DFT results

A free-standing 0.44 nm thick (100) film of Ru2Si (space group Pnma) (10 atomic layers, both faces Ru-terminated and cut 0.18 Å above the next Si layer, 300 K, current along [001]) was studied in PBEsol on rescaled r2SCAN geometries (remark: not checked against measurements; functionals differ widely on its moments), where its width-normalised Sharvin conductance G<sub>Sh</sub>/W equals 2.81 G₀/nm, its ballistic conductance per unit cross-sectional area equals 0.497 ×10¹⁵ S/m², its (G<sub>bal</sub>/A)/(G<sub>bal</sub>/A)_bulk equals 0.909 and its relative conductivity σ/σ<sub>bulk</sub> (constant-τ approximation, same τ for both) equals 0.476.
the gas-phase ligand exchange TiBr4 + Si2H6 → TiHBr3 + SiH3SiH2Br was studied in ωB97M-V//ωB97X-D3(BJ) (remark: not checked against measurements), where its 298 K activation enthalpy for the singlet channel measured from the separated-reactant asymptote equals 115.1 kJ mol⁻¹.
dissociation of adsorbed SiHOC(CF<sub>3</sub>)(CHC(CF<sub>3</sub>)(O)) into adsorbed SiOC(CF<sub>3</sub>)(CHC(CF<sub>3</sub>)(O)) and an adsorbed H atom on the (0001) surface of Ru was studied in rev-vdW-DF2, where its Si-H separation at the saddle point for the dissociating bond equals 2.13 Å, its magnitude of the imaginary vibrational wavenumber at the saddle point, slab kept rigid equals 462 1/cm, its net adsorbate charge at the transition state from Bader analysis equals -0.45 e and its zero-point energy correction to the forward activation energy equals -0.08 eV.
Within r2SCAN ΔSCF on r2SCAN+rVV10 geometries, an F atom (bonded to 3 Zr of the surface) of reacted F2 (split into 2 × F (on Zr)) on bare monoclinic ZrO2(-111) (coverage 0.75 per nm²) (remark: its lab check passed, but had no case like this; other products may be lower) is found to have a F 1s core-level binding energy (CLBE, from the surface's pre-adsorption vacuum level, aligned to one measured peak) of 690.34 eV.
a single Rh adatom at a close-packed step of W(110) was studied in transition-state theory on PBEsol with r2SCAN+rVV10's prefactor (remark: the same calculation in r2SCAN+rVV10 missed its lab check on barriers), where its hop frequency per pathway along the bottom of the step at 25 °C equals 1700 s⁻¹, its hop frequency per pathway along the bottom of the step at 100 °C equals 120000 s⁻¹, its hop frequency per pathway along the bottom of the step at 250 °C equals 1.6e+07 s⁻¹ and its hop frequency per pathway along the bottom of the step at 400 °C equals 2.5e+08 s⁻¹.
CH<sub>3</sub>CH(ads) → CH<sub>2</sub>CH(ads) + H(ads) on RhAl(110) with mixed Al/Rh termination was studied in harmonic transition-state theory on optB88-vdW//rev-vdW-DF2 (remark: the same calculation in rev-vdW-DF2 missed its lab check on barriers), where its log₁₀ of the forward rate constant k<sub>f</sub> (s⁻¹) at 200 °C equals 7.7, its log₁₀ of the forward rate constant k<sub>f</sub> (s⁻¹) at 300 °C equals 8.5, its log₁₀ of the forward rate constant k<sub>f</sub> (s⁻¹) at 400 °C equals 9.1 and its 300 °C reverse rate constant per site at unit coverages, log10(k/s⁻¹) equals 5.6.
Within harmonic transition-state theory on rev-vdW-DF2, the reaction cyclo[CH(SiI)CHCHCHCH]* → cyclo[CH(Si)CHCHCHCH]* + I* on Si-terminated TaSi2(10-12) (remark: this method missed its lab check on barriers; the barrier may be too low, as DFT didn't follow the whole path) is found to have a log₁₀ of the forward rate constant k<sub>f</sub> (s⁻¹) at 200 °C of 11.1, a log₁₀ of the forward rate constant k<sub>f</sub> (s⁻¹) at 300 °C of 11.3 and a log₁₀ of the forward rate constant k<sub>f</sub> (s⁻¹) at 400 °C of 11.5.
Within r2SCAN on r2SCAN+rVV10 geometries, the adsorbed product of the step Si-H* + InMe3 → Si-InMe2* + CH4 on H-terminated Si(100)-(2×1) (one H per dimer atom) (adsorbed at a surface density of 0.85 × 10¹⁴ per cm²) (remark: the product may have lower forms) is found to have a vacuum-level shift upon adsorption (vs. the adsorbate-free surface) of -0.26 eV.